First-principles data

compound	symmetry	theory	near-Fermi-level density of states (DOS, window half-width ≈ 0.4 eV) [states/eV per atom]
monoclinic ordered CaAuMg1.5Zn0.5Ga	C2	WC	0.411